Simulation summary

Calculations on Y on Al's site next to a vacancy of O in α-Al2O3 (R-3c) (in its lowest form at each charge) with r2SCAN (remark: the supercell may bias an open shell's anisotropy; not checked against measurements) yield a slope of the formation energy with tensile biaxial strain in the (001) plane (charge +1, Fermi level at the valence band top) of -249 meV/%, a slope of the formation energy with tensile strain under uniaxial stress along [100] (charge +1, Fermi level at the valence band top, minimum over orientations) of -104 meV/% and a slope of the formation energy with tensile strain under uniaxial stress along [100] (charge +1, Fermi level at the valence band top, maximum over orientations) of -65 meV/%.